First-principles data

r2SCAN+rVV10//rev-vdW-DF2 gives atomic O adsorbed on Ru(10-15) precovered with 1.2 chd per nm² (1.69 nm² cell, chd: 1,3-cyclohexadiene) (remark: the same calculation in rev-vdW-DF2 missed its lab check on clean surfaces; the clean surface's cell may differ in width) a ΔE_ads relative to the clean surface (positive = weaker adsorption) of -0.05 eV.
rev-vdW-DF2 predicts that the band of the bend of OH bonded to Si (mixed with the Si-O stretch of OH bonded to Si; motion of the slab's own bonds; 2 modes per cell) at the reacting site before the step O-H* + SiPh(OMe)3 → O-SiPh(OMe)2* + MeOH on SiO2(101) (α-cristobalite, 4.9 single silanols/nm²) (cell covering 1.6 square nanometres) (remark: not checked against measurements) has an IR intensity per cell with the field normal to the surface of 21 km/mol.
rev-vdW-DF2 predicts that Zr(CH2)(CH3) on aluminum-terminated D0₂₃-structured ZrAl3(110) (remark: this method missed its lab check) has a ΔEf (vs. Zr(s), CH4(g), H2(g)) of 0.62 eV.
r2SCAN+rVV10 predicts that NO-for-S substitution in a free-standing octahedral (1T) SnS2 monolayer (remark: a further charge may be stable) has a favoured charge state q for EF in the middle of the gap of 0.00 e.
HISS gives V_O + 2 H near the a-ZrO2/a-SiO2 interface (a-ZrO2 side of interface 1, d = 0.3 Å) (remark: one site in one model; a metastable level in HSE06; the glass itself may hold the carrier; the same calculation in HSE06 missed its lab check) an Et − Ev (+2/+1), a-ZrO2 of 5.12 eV, an Et − Ev (0/-1), a-ZrO2 of 5.27 eV and an Et − Ev (-1/-2), a-ZrO2 of 5.05 eV.
HSE06 predicts that interstitial H in a non-crystalline In-Mg-Zn mixed oxide (In:Mg:Zn = 3:1:2 by moles of metal) (remark: a learned potential made the glass; probably too shallow; leaves out levels buried in the valence band) has a standard deviation among sites of the filled Kohn-Sham level of hydrogen, charge state -1 of 0.13 eV.
r2SCAN gives Sn interstitial in a-Zr2Al2O7 (charge state +2, averaged over the lowest-energy site in each cell) (remark: a learned potential made the glass) a Bader charge on the Sn atom of 1.46 e and a net spin moment of 0.0 μB.
binary-encounter-Bethe (BEB) theory on G0W0 levels//ωB97X-D3(BJ) gives gaseous GeCl2(NH3) (name: amminedichlorogermanium) (remark: this method missed its lab check) a peak total electron-impact ionisation cross-section of 14.5 Å².
r2SCAN+rVV10 gives wurtzite AlN with oxygen substituted on 6.25% of anion sites and a compensating cation-vacancy concentration of 2.08% of cation sites ((0001) film at +1% biaxial strain, Al47N45O3 cell, uniform polarization reversal through the layered hexagonal structure) (remark: this method missed its lab check; real films switch at far lower fields) a forward intrinsic coercive field (maximum-slope estimate from the switching path) of 34.1 MV/cm and a homogeneous-switching coercive field from the path's steepest slope, backward of 34.2 MV/cm.
B3LYP-D4/C-PCM gives the first intermediate in the aqueous cleavage of the Si-O bond of Si(C(CH3)3)(OH)2-OSiH3 (a cluster model of a low-k film or a silane's monolayer) by H3PO4 (3 further explicit waters, etchant at 1 mol/L, associative path; at this point: adduct) a length of the Si–O bond to the leaving group of 1.654 Å.
r2SCAN + T-matrix and Boltzmann transport predicts that a Mo(B) center in cubic BAs (neutral charge state, 1 unpaired electron, defect concentration 1 × 10²⁰ cm⁻³) (remark: this method missed its lab check; leaves out scattering by the defect's spin or reorientation; rough, as its electronic state depends on the k-points) has a lattice thermal conductivity at 300 K with defect scattering from the mass difference only of 171 W m-1 K-1 and a κ_lat at 300 K with the defect modeled as a pure force-constant perturbation of 142 W m-1 K-1.
RPBE//rev-vdW-DF2 predicts that adsorbed NH + adsorbed O → adsorbed OH + adsorbed N over Pt(111) (remark: not checked against measurements) has a reaction energy at infinite separation of the adsorbed species of 0.27 eV.
HSE06 predicts that W on Al's site in rhombohedral LaAlO3 (space group R-3c) (remark: spin-orbit coupling matters here, and is left out; less sure for a partly filled d or f shell; r2SCAN misplaces the host's 4f levels; the host's gap may be too narrow) has a (3+/2+) defect level above the top of the valence band of 2.96 eV, a (3+/2+) defect level below the bottom of the conduction band of 2.52 eV, a (2+/+) defect level above the top of the valence band of 3.50 eV, a (2+/+) defect level below the bottom of the conduction band of 1.98 eV, a (+/0) defect level above the top of the valence band of 4.04 eV and a (+/0) defect level below the bottom of the conduction band of 1.44 eV.
LAK on r2SCAN geometries predicts that an O atom (bonded to 2 In and 1 Ga; 3.86 Å from the defect) at interstitial H (charge +1; as a hydroxyl; nearest metals Ga at 2.4 Å, Ga at 2.5 Å, In at 2.6 Å, Ga at 2.9 Å and In at 3.3 Å) in a-InGaO (In:Ga = 1:2) (remark: such values missed their lab check; a learned potential made the glass; includes a lasting rearrangement of the glass) has a ¹⁷O quadrupole coupling C_Q (eQV_zz/h) of -4.49 MHz.
HSE06 on r2SCAN+rVV10 geometries predicts that calcium-doped ZnO, rocksalt phase, doping level 16.7% of cation sites (fully relaxed, single Zn40Ca8O48 SQS) (remark: not checked against measurements) has an E_VBM − E_VBM(wurtzite), aligned at the anions of 0.10 eV and a CBM relative to wurtzite CBM (aligned at the anions) of 0.31 eV.
ωB97X-D3(BJ) gives PtF6 + SiH2I2 → PtF5I + SiH2FI (gas-phase ligand exchange) a transition-state entropy at 298 K and 1 bar relative to the separated reactants, triplet path, step 2 of 2 of -138.7 J/(mol K) and a zero-point term in the enthalpy of activation of step 2 of 2 on the triplet pathway, referenced to separated reactants of -0.7 kJ mol⁻¹.
LDA gives antipolar orthorhombic (Pbca) HfO2 with Y on 12.5% of the cation sites and compensating vacancies on 3.12% of the O sites (clamped to the polar phase's (001) plane at +2% biaxial strain, in its own lowest orientation, one quasi-random Hf28Y4O62 cell) (remark: not checked against measurements) a smallest of the three pseudocubic lattice parameters of 4.935 Å, a middle pseudocubic lattice parameter of 5.117 Å and a long-axis lattice parameter of the pseudocubic cell of 5.291 Å.
HSE06 on r2SCAN geometries predicts that 4H-SiC (P63mc) with Mg on 6.25% of the Si sites (3.0×10²¹ cm⁻³) (periodic array of neutral dopants, site beside 4 C (quasi-cubic), at the undoped r2SCAN lattice, site symmetry 3m, no spin-orbit coupling) (remark: not checked against measurements; another form is close in energy, and other methods may prefer it) has a minority-spin energy shift of the lowest split CBM component (doped minus undoped) of -0.016 eV, a minority-spin spectral weight of the lowest CBM sublevel of 59 %, a minority-spin CB edge shift (doped − undoped), second-lowest split level of 0.323 eV and a spectral weight of the 2nd-lowest sublevel of the split CB edge for minority spin of 37 %.
B3LYP-D4/C-PCM predicts that the aqueous cleavage of the Si-H bond of SiH-H on an edge of a ten-atom cage cut from silicon and capped with H, as on a (100) face (a cluster model of silicon) by F⁻ with NH4⁺ (3 further explicit waters, etchant at 1 mol/L, its parts already together, direct path with no adduct) (remark: this method missed its lab check; a lower path may exist) has a G(top) − G(bottom) at 25 °C for the two points that set the ωB97M-V barrier of 112.6 kJ mol⁻¹.
r2SCAN ΔSCF on HSE06 geometries gives an O atom (bonded to 3 Al at 1.81 to 1.95 Å; 2.6 Å from the defect's centre; 3.1 Å into the amorphous Al2O3 from the interface at the Ga face (0001) of GaN) at an O vacancy (charge 0; 1.1 Å into the amorphous Al2O3 from the interface at the Ga face (0001) of GaN) in a stack of Al2O3/GaN(0001) interface (remark: atoms' shifts narrowly missed their lab check; one small model of the interface; the glass has partly ordered) an O 1s chemical shift relative to the same atom in the absence of the defect of 0.09 eV.
harmonic transition-state theory on RPBE//rev-vdW-DF2 gives the reaction Rh(EtCp)(chd)* → Rh(chd)* + (EtCp)* on Rh(100) (chd: 1,3-cyclohexadiene) (remark: the path may rise further; only an estimate, as no saddle converged) a log10 of the backward rate constant in site⁻¹ s⁻¹ at 300 °C and unit coverages of -7.0 and a log10 of the fraction of gas-phase collisions with the surface that lead to reaction at 300 °C of -8.9.
ωB97M-V//r2SCAN+rVV10 predicts that BF3 on the fluorinated (111) surface of bixbyite In2O3 carrying 3.4 bridging F atoms per nm² (undissociated, 0.56 molecules/nm²) (remark: not checked against measurements) has an energy of adsorption, negative when adsorption is favorable of -1.84 eV.
r2SCAN molecular dynamics gives one impact of a neutral 25 eV Ar atom on hydroxylated m-HfO2 (001) with bridging OH at 7.6 per nm² (incident along the normal, aimed at a point 0.1 Å from the highest Hf atom, on a line that passes 1.83 Å from O at the top and 1.78 Å from O 0.3 Å below the top, slab at 0 K, depths below the host's highest atom, negative above it) (remark: one trajectory, not a mean) a potential energy gained by the system at time 1.2 fs of -0.03 eV, a potential energy gained by the system at time 7.1 fs of -0.01 eV, a potential energy gained by the system at time 13 fs of 0.31 eV, a potential energy gained by the system at time 18.9 fs of 1.90 eV, a potential energy gained by the system at time 26.3 fs of 11.39 eV and a potential energy gained by the system at time 30.5 fs of 19.52 eV.
rev-vdW-DF2 gives an isolated Zn atom on bare Ge(100) with tilted surface dimers in p(2×2) order (no reaction with the surface) (remark: the same calculation in r2SCAN+rVV10 missed its lab check) an adatom binding energy Eb, free-atom reference (positive = bound) of 0.86 eV.